Computed values

InGaSSe in P3m1, no. 156, biaxially strained by +2.4% in the (0001) plane by PBE+D3(BJ) => lowest optical phonon at the zone centre (negative if imaginary) 22.20 cm⁻¹